## CsSmS₂ (P6₃/mmc)
r²SCAN+rVV10 results
electron mass (in the ab plane): 0.49 m_e
electron mass (along c): 0.58 m_e